Formula; Symmetry; Method; Remark; Energy of mixing from GeTe and GeSe in the R-3m structure [meV/atom]
ordered GeTe0.75Se0.25; R-3m, #166; HSE06 hybrid DFT; doubtful: it includes the strain energy of another functional's geometry; 5.514
ordered GeTe0.5Se0.5; P2/m, #10; HSE06 hybrid DFT; doubtful: it includes the strain energy of another functional's geometry; 6.198